Relaxed structures from a DFT study of these cases:
- bis(ethylcyclopentadienyl)ruthenium adsorbed on a full inhibitor layer of 1-octanethiol (bound by OctSH → C8H17S* + ½ H2; 5.7 per nm²) on bare Ru(0001)
- the reaction [C8H17S]* + Ru(EtCp)2 → EtCp* + [C8H17S]Ru(EtCp) (Ru(EtCp)2 = bis(ethylcyclopentadienyl)ruthenium) at a full inhibitor layer of 1-octanethiol (bound by OctSH → C8H17S* + ½ H2; 5.7 per nm²) on bare Ru(0001)
- the reaction Ru(EtCp)2 → C14H17Ru* + H* (by C-H scission; Ru(EtCp)2 = bis(ethylcyclopentadienyl)ruthenium) at a full inhibitor layer of 1-octanethiol (bound by OctSH → C8H17S* + ½ H2; 5.7 per nm²) on bare Ru(0001)
- bis(ethylcyclopentadienyl)ruthenium adsorbed on a full inhibitor layer of 1-octanethiol (bound by OctSH → C8H17S* + ½ H2; 5.7 per nm²), less one molecule per cell, on bare Ru(0001)
- the reaction Ru(EtCp)2 → C14H17Ru* + H* (by C-H scission; Ru(EtCp)2 = bis(ethylcyclopentadienyl)ruthenium) at a full inhibitor layer of 1-octanethiol (bound by OctSH → C8H17S* + ½ H2; 5.7 per nm²), less one molecule per cell, on bare Ru(0001)
- the reaction [C8H17S]* + Ru(EtCp)2 → EtCp* + [C8H17S]Ru(EtCp) (Ru(EtCp)2 = bis(ethylcyclopentadienyl)ruthenium) at a full inhibitor layer of 1-octanethiol (bound by OctSH → C8H17S* + ½ H2; 5.7 per nm²), less one molecule per cell, on bare Ru(0001)

They can include metastable forms and reference structures, such as a clean host or a free molecule. Learned potentials proposed many of the starting structures, and made any amorphous part.

A slab (C86H171Ru101S9), relaxed in r2SCAN+rVV10 with the first 50 atoms held:
367
Lattice="13.485 0 0 -6.7425 11.6784 0 0 0 37.5" pbc="T T F"
Ru 0 1.557 6
Ru 2.697 1.557 6
Ru 5.394 1.557 6
Ru 8.091 1.557 6
Ru 10.788 1.557 6
Ru -1.349 3.893 6
Ru 1.348 3.893 6
Ru 4.045 3.893 6
Ru 6.742 3.893 6
Ru 9.439 3.893 6
Ru -2.697 6.229 6
Ru 0 6.229 6
Ru 2.697 6.229 6
Ru 5.394 6.229 6
Ru 8.091 6.229 6
Ru -4.046 8.564 6
Ru -1.349 8.564 6
Ru 1.348 8.564 6
Ru 4.045 8.564 6
Ru 6.742 8.564 6
Ru -5.394 10.9 6
Ru -2.697 10.9 6
Ru 0 10.9 6
Ru 2.697 10.9 6
Ru 5.394 10.9 6
Ru 1.348 0.779 8.126
Ru 4.045 0.779 8.126
Ru 6.742 0.779 8.126
Ru 9.439 0.779 8.126
Ru 12.136 0.779 8.126
Ru 0 3.114 8.126
Ru 2.697 3.114 8.126
Ru 5.394 3.114 8.126
Ru 8.091 3.114 8.126
Ru 10.788 3.114 8.126
Ru -1.349 5.45 8.126
Ru 1.348 5.45 8.126
Ru 4.045 5.45 8.126
Ru 6.742 5.45 8.126
Ru 9.439 5.45 8.126
Ru -2.697 7.786 8.126
Ru 0 7.786 8.126
Ru 2.697 7.786 8.126
Ru 5.394 7.786 8.126
Ru 8.091 7.786 8.126
Ru -4.046 10.121 8.126
Ru -1.349 10.121 8.126
Ru 1.348 10.121 8.126
Ru 4.045 10.121 8.126
Ru 6.742 10.121 8.126
Ru 0.004 1.538 10.247
Ru 2.699 1.559 10.236
Ru 5.396 1.551 10.242
Ru 8.09 1.56 10.232
Ru -1.352 3.9 10.24
Ru 4.049 3.903 10.23
Ru 9.44 3.892 10.229
Ru -2.688 6.227 10.242
Ru 0.006 6.234 10.224
Ru 2.688 6.236 10.238
Ru 8.099 6.228 10.241
Ru 4.041 8.569 10.241
Ru -5.395 10.891 10.245
Ru -0.012 10.901 10.234
Ru 5.391 10.898 10.228
Ru 10.788 1.555 10.254
Ru 1.356 3.905 10.253
Ru 6.76 3.893 10.254
Ru 5.393 6.24 10.256
Ru 1.337 8.544 10.281
Ru -4.044 8.573 10.261
Ru -1.331 8.559 10.284
Ru 6.742 8.564 10.26
Ru -2.709 10.896 10.257
Ru 2.703 10.9 10.265
Ru 1.394 0.798 12.319
Ru 4.085 0.766 12.314
Ru 6.753 0.799 12.295
Ru 9.449 0.762 12.323
Ru 12.127 0.807 12.302
Ru 0.005 3.083 12.292
Ru 2.702 3.147 12.295
Ru 5.384 3.128 12.292
Ru 8.115 3.127 12.318
Ru 10.8 3.117 12.308
Ru -1.345 5.444 12.295
Ru 1.404 5.442 12.323
Ru 4.078 5.418 12.296
Ru 6.729 5.475 12.318
Ru 9.451 5.462 12.285
Ru 8.097 7.736 12.322
Ru -2.712 7.755 12.329
Ru 2.746 7.791 12.323
Ru 5.409 7.797 12.326
Ru -1.337 10.138 12.303
Ru 1.347 10.136 12.297
Ru 4.059 10.148 12.329
Ru 6.77 10.141 12.309
Ru -4.065 10.102 12.353
Ru -0.017 7.821 12.597
S 2.738 1.676 14.036
S -0.001 5.987 14.035
S 8.022 1.58 14.058
S 12.094 2.35 14.122
S 5.439 4.657 14.119
S 3.956 8.664 14.096
S 9.414 6.906 14.164
S -0.186 9.533 14.174
S -5.514 10.42 14.272
H 10.047 4.88 15.333
H 8.294 5.122 15.329
H 4.087 6.188 15.4
H 7.513 8.274 15.37
H 12.665 0.462 15.491
H 10.916 0.774 15.488
C 9.255 5.609 15.518
H -1.96 8.603 15.511
H 2.34 9.665 15.532
H 6.542 0.571 15.636
C 11.9 1.238 15.595
C 4.468 5.187 15.612
H -1.897 10.363 15.608
C 7.162 1.469 15.692
H 6.502 2.342 15.705
H 3.621 4.495 15.655
H -1.187 4.868 15.73
C 3.039 8.842 15.702
C 7.442 9.324 15.663
C -1.291 9.455 15.668
H 1.342 1.025 15.838
C 2.109 1.801 15.761
H 1.63 2.783 15.805
C -0.588 5.783 15.772
H 2.459 7.919 15.795
H 6.385 9.569 15.79
H -1.261 6.628 15.935
H 3.628 0.639 16.736
H 3.968 2.364 16.709
H 1.073 4.783 16.708
H 8.724 0.528 16.824
C 3.164 1.628 16.835
H 8.793 2.287 16.831
H 6.098 5.92 16.797
H 1.161 6.533 16.8
H 4.465 10.016 16.801
C 8.105 1.434 16.875
C 12.046 2.03 16.876
H -0.49 2.579 16.858
H 11.251 2.785 16.928
H 5.85 4.186 16.916
C 5.322 5.146 16.863
C 0.469 5.686 16.854
C 9.334 6.233 16.895
C 3.923 9.069 16.909
H -4.26 9.18 16.861
C -0.488 9.383 16.947
C -5.247 9.655 16.915
H -5.059 10.736 16.947
H -3.216 6.798 16.992
H 8.525 6.961 17.007
H 4.683 8.28 16.97
H 0.131 8.478 16.951
H 0.215 10.226 16.979
H 10.04 4.465 17.918
H 12.771 0.373 18.047
H 8.296 4.674 17.972
C 9.248 5.217 18.032
C 12.001 1.153 18.121
C 4.501 5.333 18.135
H 3.95 6.282 18.088
H 11.036 0.631 18.171
H 6.569 0.665 18.18
C 7.327 1.46 18.188
C 2.518 1.773 18.21
H 3.739 4.545 18.19
H -0.935 4.823 18.24
C -0.222 5.657 18.217
H 2.482 8.179 18.237
H 7.242 8.194 18.17
H -2.05 8.557 18.186
C 3.098 9.088 18.193
C 7.519 9.257 18.2
C -1.361 9.413 18.195
H 2.387 9.923 18.158
H -2 10.306 18.177
H 1.698 1.047 18.296
H 6.767 2.402 18.252
H 2.044 2.762 18.276
H -0.826 6.568 18.32
H 6.571 9.804 18.259
H 3.949 0.615 19.335
H 4.267 2.34 19.341
H -0.294 2.458 19.347
H 8.725 0.347 19.39
C 8.2 1.312 19.425
C 3.461 1.597 19.393
C 12.211 1.963 19.391
H 8.982 2.083 19.417
H 11.467 2.771 19.424
H 5.944 4.37 19.405
H 1.277 4.612 19.369
C 5.356 5.299 19.394
C 0.706 5.549 19.419
C 9.374 5.889 19.395
H 6.09 6.117 19.361
H -3.147 6.414 19.447
H 1.451 6.356 19.391
H -4.213 8.952 19.412
H 4.517 10.112 19.449
H 8.603 6.665 19.483
H 4.669 8.367 19.476
H 0.129 8.523 19.468
C 3.934 9.183 19.461
C -0.538 9.396 19.475
C -5.145 9.531 19.453
H 0.124 10.272 19.489
H -4.839 10.586 19.463
H 10.014 4.149 20.49
H 8.284 4.434 20.546
C 9.258 4.94 20.578
H 12.856 0.34 20.652
H 6.599 0.662 20.711
H 11.129 0.66 20.713
C 12.112 1.148 20.67
C 7.402 1.412 20.718
C 2.725 1.726 20.721
H 2.206 2.695 20.747
H 3.816 4.573 20.709
H -0.82 4.809 20.74
C 4.547 5.392 20.68
C -0.068 5.61 20.73
H 3.958 6.319 20.676
H 2.497 8.207 20.73
H 7.243 8.167 20.706
H -2.024 8.486 20.735
C 3.09 9.132 20.727
C 7.598 9.207 20.743
C -1.38 9.377 20.741
H 2.357 9.949 20.708
H -2.066 10.235 20.739
H 1.933 0.966 20.77
H 6.896 2.387 20.753
H -0.633 6.551 20.766
H 6.694 9.823 20.811
H 4.138 0.642 21.938
C 12.306 1.998 21.916
H -0.172 2.438 21.909
H 4.399 2.376 21.911
H 11.609 2.846 21.877
H 6.002 4.422 21.935
C 5.408 5.346 21.935
C 9.421 5.638 21.924
H 6.136 6.169 21.909
H -4.151 8.756 21.924
H 8.739 0.261 21.954
C 8.247 1.243 21.973
C 3.614 1.608 21.95
H 9.056 1.984 21.967
H 1.351 4.553 21.96
C 0.796 5.501 21.978
H -3.08 6.126 21.963
H 1.559 6.292 21.97
H 8.678 6.442 22.01
H 4.65 8.409 22.027
H 0.145 8.541 22.011
C 3.904 9.216 22.01
C -5.038 9.397 21.992
C -0.55 9.392 22.016
H 4.479 10.152 22.016
H 0.082 10.29 22.028
H -4.657 10.428 22.025
H 9.995 3.869 22.988
H 8.285 4.229 23.077
C 9.279 4.69 23.106
H 11.094 0.785 23.207
C 12.09 1.246 23.221
H 2.285 2.698 23.235
C 4.602 5.425 23.225
H 3.999 6.34 23.216
H 7.248 8.097 23.211
H 2.286 9.934 23.226
H 12.808 0.418 23.288
H 6.646 0.626 23.269
H 2.072 0.961 23.298
C 7.441 1.381 23.258
C 2.836 1.749 23.253
H 6.926 2.35 23.253
H 3.884 4.595 23.251
H -0.783 4.804 23.253
C -0.016 5.588 23.264
H -0.559 6.541 23.278
H 2.49 8.2 23.274
H -2.019 8.444 23.258
C 3.047 9.146 23.266
C 7.705 9.093 23.287
C -1.397 9.347 23.279
H -2.102 10.188 23.27
H 6.87 9.794 23.405
C 12.221 2.149 24.437
H 4.506 2.45 24.439
H 11.507 2.976 24.386
H -4.081 8.403 24.439
C 8.293 1.26 24.515
C 3.72 1.693 24.491
H 9.066 2.033 24.539
H -0.262 2.585 24.499
H 1.361 4.504 24.546
H 6.077 4.484 24.511
C 5.475 5.396 24.471
C 9.493 5.362 24.454
C 0.83 5.461 24.523
H -3 5.82 24.511
H 6.168 6.243 24.482
C -4.875 9.15 24.509
C 3.86 9.283 24.544
H 4.398 10.235 24.55
H 8.8 0.292 24.557
H 4.209 0.718 24.583
H 8.755 6.15 24.622
H 1.584 6.252 24.573
H 0.113 8.527 24.605
H 4.607 8.489 24.627
C -0.577 9.375 24.561
H -4.396 10.128 24.596
H 0.023 10.287 24.626
H 9.406 4.648 25.277
H 1.121 0.607 25.377
H 7.692 1.361 25.421
H 12.046 1.616 25.371
H 3.147 1.869 25.405
H 4.878 5.442 25.385
H 0.22 5.523 25.427
H 8.059 8.977 25.436
H 3.229 9.248 25.435
H -1.216 9.332 25.446
H 5.524 11.243 26.226
C 0.945 0.139 26.333
C 6.449 11.271 26.783
H -1.212 3.4 26.908
H 10.03 2.59 27.152
H 2.948 0.227 27.333
H 10.525 0.91 27.346
H 1.39 3.837 27.413
C -4.833 11.614 27.366
C 10.04 1.749 27.849
C -0.694 3.125 27.814
Ru 0.312 1.211 28.115
H 9.003 1.478 28.051
C 0.689 3.359 28.08
C 6.629 10.735 28.096
C -5.485 10.953 28.452
H 5.589 8.953 28.576
H 4.602 10.398 28.595
C -1.275 2.471 28.949
C 5.583 10.007 28.881
C 10.772 2.1 29.138
C 0.976 2.854 29.384
H -5.02 10.666 29.383
H 10.256 2.935 29.629
H 10.718 1.259 29.837
C -0.233 2.311 29.917
H 1.934 2.88 29.88
C 5.756 10.094 30.391
H 6.696 9.64 30.71
H 5.763 11.136 30.715
H -0.349 1.861 30.892
H 4.947 9.575 30.906

A slab (C86H171Ru101S9), relaxed in r2SCAN+rVV10 with the first 50 atoms held:
367
Lattice="13.485 0 0 -6.7425 11.6784 0 0 0 37.5" pbc="T T F"
Ru 0 1.557 6
Ru 2.697 1.557 6
Ru 5.394 1.557 6
Ru 8.091 1.557 6
Ru 10.788 1.557 6
Ru -1.349 3.893 6
Ru 1.348 3.893 6
Ru 4.045 3.893 6
Ru 6.742 3.893 6
Ru 9.439 3.893 6
Ru -2.697 6.229 6
Ru 0 6.229 6
Ru 2.697 6.229 6
Ru 5.394 6.229 6
Ru 8.091 6.229 6
Ru -4.046 8.564 6
Ru -1.349 8.564 6
Ru 1.348 8.564 6
Ru 4.045 8.564 6
Ru 6.742 8.564 6
Ru -5.394 10.9 6
Ru -2.697 10.9 6
Ru 0 10.9 6
Ru 2.697 10.9 6
Ru 5.394 10.9 6
Ru 1.348 0.779 8.126
Ru 4.045 0.779 8.126
Ru 6.742 0.779 8.126
Ru 9.439 0.779 8.126
Ru 12.136 0.779 8.126
Ru 0 3.114 8.126
Ru 2.697 3.114 8.126
Ru 5.394 3.114 8.126
Ru 8.091 3.114 8.126
Ru 10.788 3.114 8.126
Ru -1.349 5.45 8.126
Ru 1.348 5.45 8.126
Ru 4.045 5.45 8.126
Ru 6.742 5.45 8.126
Ru 9.439 5.45 8.126
Ru -2.697 7.786 8.126
Ru 0 7.786 8.126
Ru 2.697 7.786 8.126
Ru 5.394 7.786 8.126
Ru 8.091 7.786 8.126
Ru -4.046 10.121 8.126
Ru -1.349 10.121 8.126
Ru 1.348 10.121 8.126
Ru 4.045 10.121 8.126
Ru 6.742 10.121 8.126
Ru 0.004 1.539 10.247
Ru 2.699 1.558 10.236
Ru 5.396 1.552 10.242
Ru 8.09 1.56 10.232
Ru -1.351 3.9 10.24
Ru 4.049 3.904 10.23
Ru 9.44 3.892 10.229
Ru -2.688 6.227 10.242
Ru 0.006 6.234 10.225
Ru 2.688 6.237 10.238
Ru 8.099 6.228 10.241
Ru 4.041 8.569 10.241
Ru -5.395 10.891 10.246
Ru -0.012 10.901 10.234
Ru 5.391 10.898 10.228
Ru 10.788 1.555 10.253
Ru 1.357 3.905 10.252
Ru 6.76 3.893 10.253
Ru 5.393 6.24 10.257
Ru 1.337 8.544 10.281
Ru -4.044 8.573 10.261
Ru -1.331 8.559 10.283
Ru 6.742 8.564 10.26
Ru -2.708 10.895 10.257
Ru 2.703 10.9 10.265
Ru 1.392 0.797 12.319
Ru 4.085 0.765 12.314
Ru 6.751 0.798 12.295
Ru 9.45 0.762 12.324
Ru 12.127 0.808 12.302
Ru 0.005 3.083 12.292
Ru 2.702 3.147 12.295
Ru 5.385 3.128 12.293
Ru 8.115 3.128 12.317
Ru 10.8 3.118 12.307
Ru -1.345 5.444 12.297
Ru 1.404 5.442 12.323
Ru 4.078 5.418 12.298
Ru 6.729 5.474 12.319
Ru 9.451 5.462 12.284
Ru 8.097 7.736 12.322
Ru -2.712 7.755 12.329
Ru 2.747 7.791 12.323
Ru 5.409 7.797 12.326
Ru -1.336 10.137 12.303
Ru 1.347 10.135 12.297
Ru 4.06 10.148 12.329
Ru 6.771 10.14 12.311
Ru -4.065 10.102 12.353
Ru -0.016 7.821 12.598
S 8.027 1.577 14.048
S 2.742 1.67 14.029
S 0.002 5.987 14.036
S 12.104 2.36 14.119
S 5.437 4.665 14.117
S 3.956 8.665 14.096
S 9.419 6.905 14.163
S -0.188 9.532 14.177
S -5.514 10.417 14.276
H 10.079 4.884 15.323
H 8.324 5.115 15.344
H 4.129 6.208 15.423
H 7.522 8.267 15.371
H 12.728 0.479 15.471
H 10.976 0.769 15.507
C 9.285 5.608 15.518
H -1.962 8.597 15.51
H 2.326 9.661 15.519
C 11.956 1.245 15.593
C 4.509 5.207 15.632
H -1.907 10.357 15.604
H 6.605 0.571 15.679
C 7.223 1.472 15.708
H 6.561 2.343 15.739
H 3.661 4.519 15.702
H -1.169 4.879 15.749
C 3.031 8.845 15.696
C 7.441 9.316 15.664
C -1.297 9.451 15.668
C 2.17 1.796 15.773
H 1.692 2.778 15.83
C -0.562 5.788 15.782
H 2.459 7.918 15.791
H 6.381 9.553 15.784
H 1.407 1.019 15.876
H -1.224 6.639 15.956
H 3.717 0.637 16.707
H 4.061 2.361 16.652
H 1.105 4.775 16.691
H 8.824 0.542 16.793
C 3.261 1.629 16.812
H 8.894 2.301 16.776
H -0.428 2.606 16.83
C 0.51 5.681 16.849
H 6.166 5.947 16.776
H 1.206 6.524 16.786
H 4.44 10.038 16.797
C 8.208 1.449 16.857
C 12.121 2.035 16.873
H 5.925 4.212 16.907
C 5.393 5.172 16.863
C 9.381 6.24 16.891
C 3.906 9.087 16.906
H -4.264 9.195 16.869
C -5.259 9.653 16.921
H 11.312 2.772 16.955
H -3.177 6.823 16.961
H 8.563 6.954 17.016
H 4.673 8.305 16.975
H 0.124 8.484 16.961
C -0.5 9.385 16.952
H 0.196 10.233 16.987
H -5.089 10.737 16.96
H 10.143 4.492 17.911
H 12.919 0.384 18.001
H 8.398 4.679 18.02
C 9.345 5.235 18.041
C 12.135 1.147 18.11
H 4.042 6.305 18.113
H 2.351 9.927 18.141
H 11.184 0.603 18.184
H 6.72 0.699 18.225
C 7.479 1.492 18.196
C 2.661 1.79 18.206
H 3.845 4.567 18.229
C 4.6 5.361 18.152
C -0.158 5.654 18.224
H 2.467 8.184 18.226
H 7.274 8.164 18.176
H -2.057 8.545 18.188
C 3.072 9.1 18.184
C 7.508 9.238 18.2
C -1.384 9.413 18.194
H 6.538 9.747 18.243
H -2.037 10.295 18.161
H 1.841 1.068 18.325
H 6.923 2.437 18.269
H 2.193 2.781 18.276
H -0.88 4.828 18.256
H -0.75 6.572 18.34
H 4.12 0.636 19.3
H 4.445 2.361 19.282
H -0.153 2.469 19.311
H 1.345 4.587 19.348
H 6.201 6.169 19.348
H 8.917 0.391 19.362
C 8.397 1.358 19.403
C 3.638 1.621 19.362
C -1.114 1.942 19.385
H 9.179 2.127 19.356
H 6.083 4.42 19.396
C 5.481 5.34 19.395
C 0.79 5.532 19.409
C 9.509 5.933 19.386
H 1.546 6.328 19.366
H -3.021 6.476 19.389
H -4.22 9.039 19.432
H 4.472 10.143 19.447
H 11.603 2.723 19.468
H 8.729 6.698 19.487
H 4.64 8.399 19.481
H 0.115 8.567 19.487
C 3.897 9.208 19.458
C -0.572 9.423 19.482
C -5.186 9.557 19.462
H 0.068 10.316 19.497
H -4.95 10.631 19.476
H 10.229 4.238 20.507
H 13.118 0.303 20.563
C 12.356 1.091 20.644
H 8.495 4.491 20.624
C 9.459 5.016 20.6
H 11.389 0.575 20.719
H 6.84 0.728 20.75
C 7.643 1.478 20.719
C 2.937 1.763 20.707
H 2.434 2.74 20.745
H 3.976 4.59 20.735
C 4.693 5.422 20.695
C 0.044 5.607 20.736
H 4.088 6.338 20.698
H 7.341 8.11 20.735
H 2.455 8.222 20.713
H -2.041 8.48 20.739
C 3.044 9.15 20.717
C 7.561 9.187 20.741
C -1.427 9.391 20.741
H 2.307 9.964 20.698
H -2.138 10.228 20.723
H 2.134 1.016 20.773
H 7.137 2.453 20.754
H -0.716 4.814 20.768
H -0.51 6.555 20.777
H 6.585 9.687 20.757
H 9.016 0.348 21.937
H 4.358 0.654 21.89
C 3.847 1.626 21.919
C -0.893 1.901 21.907
H 9.332 2.073 21.912
H 0.088 2.393 21.851
H 4.64 2.384 21.874
H 6.189 4.482 21.927
C 5.57 5.391 21.939
C 9.661 5.77 21.909
H 6.275 6.234 21.91
H -2.851 6.28 21.886
H 1.717 6.271 21.919
C 8.524 1.33 21.951
H 11.852 2.712 21.955
H 1.465 4.539 21.957
C 0.936 5.501 21.965
H 8.905 6.563 21.99
H 4.592 8.417 22.023
H 0.121 8.624 22.025
H -4.177 9.047 21.992
C 3.849 9.227 22.006
C -0.607 9.446 22.022
C -5.158 9.537 22.009
H 4.427 10.16 22.021
H -0.01 10.368 22.033
H -4.954 10.617 22.022
H 10.34 4.088 23.057
C 9.59 4.884 23.145
H 13.251 0.275 23.151
H 11.527 0.594 23.235
C 12.509 1.082 23.186
C 3.089 1.761 23.235
H 7.239 2.463 23.242
H 2.572 2.728 23.248
H 8.616 4.38 23.168
C 4.774 5.44 23.236
H 4.144 6.337 23.236
H 2.396 8.223 23.227
H 2.25 9.963 23.239
H 6.955 0.74 23.298
H 2.299 1 23.273
C 7.751 1.493 23.252
H 4.083 4.589 23.264
H -0.609 4.866 23.318
C 0.162 5.645 23.27
H -0.377 6.6 23.258
H 7.422 8.063 23.278
H -2.042 8.449 23.271
C 2.984 9.149 23.256
C 7.589 9.148 23.283
C -1.455 9.376 23.285
H 6.593 9.602 23.279
H -2.189 10.191 23.27
C -0.766 1.936 24.425
H 0.226 2.398 24.42
H 4.769 2.401 24.448
C 9.805 5.649 24.443
H 4.474 0.662 24.493
C 8.633 1.394 24.489
C 3.984 1.639 24.461
H 9.422 2.151 24.459
H -1.502 2.746 24.456
H 6.288 4.538 24.505
C 5.656 5.431 24.477
C 1.048 5.572 24.506
H -2.698 6.132 24.454
H 1.832 6.333 24.473
H 6.321 6.299 24.493
C 3.791 9.208 24.545
C -5.152 9.547 24.549
H 9.119 0.415 24.553
H 1.542 4.6 24.583
H 9.052 6.433 24.563
H 4.512 8.387 24.594
H 0.088 8.622 24.611
H -4.16 9.088 24.584
C -0.632 9.444 24.564
H 4.356 10.142 24.609
H -0.064 10.378 24.617
H -5.012 10.632 24.596
H 9.749 4.995 25.316
H 12.621 1.372 25.354
H 8.059 1.544 25.406
H 3.418 1.759 25.387
H 5.064 5.447 25.394
H 0.474 5.729 25.422
H 3.151 9.146 25.428
H 7.792 9.242 25.446
H -1.264 9.387 25.453
H -0.768 3.922 26.315
H 6.014 10.962 26.296
H 10.551 2.344 26.594
H 1.243 0.904 26.984
H 5.564 8.612 26.954
C -1.31 3.746 27.23
C 5.688 10.754 27.32
H 4.605 10.903 27.337
C 11.027 2.908 27.381
H 8.918 0.985 27.684
H 7.086 9.131 27.695
C 6.008 9.3 27.676
C 0.767 0.836 27.952
C 13.103 0.036 28.248
C -1.013 4.319 28.502
Ru -0.846 2.146 28.638
C 10.608 2.956 28.749
H -0.209 5.005 28.716
H 5.62 9.05 28.665
C 9.075 0.936 28.763
H 9.897 0.243 28.946
C 1.178 1.506 29.143
H 8.168 0.525 29.211
H 2.021 2.172 29.241
H 8.539 2.974 29.193
C 9.398 2.307 29.342
C -1.976 3.831 29.435
C 12.812 0.217 29.639
C 0.286 1.121 30.19
H 5.276 11.408 30.186
H 9.537 2.229 30.424
H -2.032 4.086 30.483
H 0.339 1.443 31.218
